carbon-doped oxide (SiCOH) with one CH3 per Si (amorphous Si22C22O33H66 model), reaction Si-CH3 + H2S → Si-SH + CH4 of one molecule with one Si-CH3 bond, at the bond with the lowest TS energy found
functional: PBE0-D3(BJ) on r²SCAN+rVV10 geometries
remark: barely checked against measurements; the glass is a bond-switching model; probably about 0.2 eV too low, to judge by coupled cluster on molecules
E_act with respect to the molecule's most favorable state next to the bond: 2.23 eV